Computed values

At the SevenNet-l3i5 (machine-learned potential) level, ScHfRuCo (No. 99) shows a C44 of 13.06 GPa, a Poisson's ratio (Hill) of 0.420, a longitudinal sound velocity vl (polycrystalline) of 4.411 km/s, a transverse acoustic velocity vT in polycrystalline form of 1.639 km/s and a Debye characteristic temperature from elastic data of 218.4 K.

According to PET-MAD-S 1.6 (machine-learned potential), NbMo2Al (No. 123) has a C44 of 104.5 GPa, a maximum zone-centre vibrational frequency of the computational cell of 335.1 cm⁻¹, a Poisson's ratio (Hill) of 0.315, a longitudinal sound velocity vl (polycrystalline) of 5.769 km/s, a transverse acoustic velocity vT in polycrystalline form of 2.999 km/s and a Debye characteristic temperature from elastic data of 398.1 K.

At the PET-MAD-S 1.6 (machine-learned potential) level, TiRh4Cd2Al (P4/mmm) shows a C44 of 71.38 GPa, a maximum zone-centre vibrational frequency of the computational cell of 278.4 cm⁻¹, a Poisson's ratio (Hill) of 0.335, a longitudinal sound velocity vl (polycrystalline) of 5.158 km/s, a transverse acoustic velocity vT in polycrystalline form of 2.569 km/s and a Debye characteristic temperature from elastic data of 347.2 K.

At the PET-MAD-S 1.6 (machine-learned potential) level, VMoWSi3C6 (P3m1) (1 + 1 superlattice) shows a C44 of 67.66 GPa, a maximum zone-centre vibrational frequency of the computational cell of 818.8 cm⁻¹, a Poisson's ratio (Hill) of 0.301, a longitudinal sound velocity vl (polycrystalline) of 7.657 km/s, a transverse acoustic velocity vT in polycrystalline form of 4.082 km/s and a Debye characteristic temperature from elastic data of 605.3 K.

At the PET-OMat-S (machine-learned potential) level, HfTi6In (P-6m2) shows a C44 of 20.47 GPa, a maximum zone-centre vibrational frequency of the computational cell of 237.1 cm⁻¹, a Poisson's ratio (Hill) of 0.393, a longitudinal sound velocity vl (polycrystalline) of 4.370 km/s, a transverse acoustic velocity vT in polycrystalline form of 1.837 km/s and a Debye characteristic temperature from elastic data of 233.8 K.

According to PET-MAD-S 1.6 (machine-learned potential), Pd2AuZn (No. 123) has a C44 of 87.63 GPa, a Poisson's ratio (Hill) of 0.329, a longitudinal sound velocity vl (polycrystalline) of 4.055 km/s, a transverse acoustic velocity vT in polycrystalline form of 2.045 km/s and a Debye characteristic temperature from elastic data of 275.7 K.

At the PET-OMat-S (machine-learned potential) level, Mo2RhCo (No. 139) shows a C44 of 148.3 GPa, a Poisson's ratio (Hill) of 0.308, a longitudinal sound velocity vl (polycrystalline) of 6.027 km/s, a transverse acoustic velocity vT in polycrystalline form of 3.173 km/s and a Debye characteristic temperature from elastic data of 439.8 K.

According to SevenNet-l3i5 (machine-learned potential), Na2NiCuAs2 (No. 187) has a C44 of 10.09 GPa, a Poisson's ratio (Hill) of 0.363, a longitudinal sound velocity vl (polycrystalline) of 3.779 km/s, a transverse acoustic velocity vT in polycrystalline form of 1.752 km/s and a Debye characteristic temperature from elastic data of 216.8 K.

At the SevenNet-0 (machine-learned potential) level, EuLiTeH (No. 129) shows a C44 of 22.66 GPa, a maximum zone-centre vibrational frequency of the computational cell of 800.8 cm⁻¹, a Poisson's ratio (Hill) of 0.299, a longitudinal sound velocity vl (polycrystalline) of 3.196 km/s, a transverse acoustic velocity vT in polycrystalline form of 1.711 km/s and a Debye characteristic temperature from elastic data of 208.0 K.

At the PET-OMat-S (machine-learned potential) level, Sc2Co3Ir3B4 (P6/mmm) (1 + 1 superlattice) shows a C44 of 134.4 GPa, a Poisson's ratio (Hill) of 0.293, a longitudinal sound velocity vl (polycrystalline) of 6.036 km/s, a transverse acoustic velocity vT in polycrystalline form of 3.267 km/s and a Debye characteristic temperature from elastic data of 476.7 K.

According to PET-OMat-S (machine-learned potential), CrNi3 (P4/mmm) has a C44 of 131.7 GPa, a Poisson's ratio (Hill) of 0.311, a longitudinal sound velocity vl (polycrystalline) of 6.132 km/s, a transverse acoustic velocity vT in polycrystalline form of 3.211 km/s and a Debye characteristic temperature from elastic data of 483.1 K.

According to SevenNet-0 (machine-learned potential), Ba2Ir3Pt (No. 166) has a C44 of 41.29 GPa, a maximum zone-centre vibrational frequency of the computational cell of 144.1 cm⁻¹, a Poisson's ratio (Hill) of 0.359, a longitudinal sound velocity vl (polycrystalline) of 3.656 km/s, a transverse acoustic velocity vT in polycrystalline form of 1.714 km/s and a Debye characteristic temperature from elastic data of 208.2 K.